Calculated properties

formula & symmetry & system & functional & surface energy γ [J m⁻²] \\
\hline
intermetallic AgCu9 & P4/mmm, no. 123 & (101) facet, 10.2 Å film & EAM (force field) & 1.35 \\
titanium palladium silicide TiPdSi & Pnma, no. 62 & (110) facet, 9.7 Å film & PET-OMAD-S (machine-learned potential) & 2.26 \\